First-principles data

Compound & Symmetry & Method & HSE06 lattice thermal conductivity along the most conductive direction at 300 K [W/m·K] \\
\hline
tetragonal ThSiO$_{4}$ & I4$_{1}$/amd & HSE06 & 18.71 \\
tetragonal SiO$_{2}$ & I-42d & HSE06 & 8.72 \\